an isolated system of one neutral krypton atom and one neutral rubidium atom (lowest electronic state found, spin-unrestricted) was studied in scalar-relativistic ωB97M-V (remark: unlike r2SCAN's), where its net number of unpaired spins (1.2 Å apart) equals 1 and its net number of unpaired spins (1.3 Å apart) equals 1.

Within scalar-relativistic r2SCAN, an isolated system of one neutral tellurium atom and one neutral iridium atom (lowest electronic state found, spin-unrestricted) is found to have a net number of unpaired spins (1 Å apart) of 1, a net number of unpaired spins (1.1 Å apart) of 1, a net number of unpaired spins (1.2 Å apart) of 1, a net number of unpaired spins (1.3 Å apart) of 3, a net number of unpaired spins (1.4 Å apart) of 1 and a net number of unpaired spins (1.5 Å apart) of 1.

Within scalar-relativistic CCSD(T), an isolated pair of neutral C and Cd atoms (lowest electronic state found, spin-unrestricted) (remark: unlike r2SCAN's) is found to have a net number of unpaired spins (0.15 Å apart) of 0.00.

an isolated system of one neutral carbon atom and one neutral tellurium atom (lowest electronic state found, spin-unrestricted) was studied in scalar-relativistic MP2 (remark: unlike r2SCAN's), where its net number of unpaired spins (1 Å apart) equals 0.00.

an isolated system of one neutral lithium atom and one neutral molybdenum atom (lowest electronic state found, spin-unrestricted) was studied in scalar-relativistic MP2 (remark: unlike r2SCAN's), where its net number of unpaired spins (0.5 Å apart) equals 1, its net number of unpaired spins (1.1 Å apart) equals 1 and its net number of unpaired spins (1.2 Å apart) equals 1.

Within scalar-relativistic ωB97M-V, an isolated system of one neutral calcium atom and one neutral hafnium atom (lowest electronic state found, spin-unrestricted) (remark: unlike r2SCAN's) is found to have a net number of unpaired spins (1.1 Å apart) of 4, a net number of unpaired spins (1.8 Å apart) of 0.00, a net number of unpaired spins (2 Å apart) of 0.00 and a net number of unpaired spins (2.2 Å apart) of 0.00.

Within scalar-relativistic Hartree-Fock, an isolated system of one neutral neon atom and one neutral zinc atom (lowest electronic state found, spin-unrestricted) (remark: unlike r2SCAN's) is found to have a net number of unpaired spins (0.9 Å apart) of 2.

an isolated system of one neutral sodium atom and one neutral xenon atom (lowest electronic state found, spin-unrestricted) was studied in scalar-relativistic r2SCAN, where its net number of unpaired spins (3.5 Å apart) equals 1 and its net number of unpaired spins (3.75 Å apart) equals 1.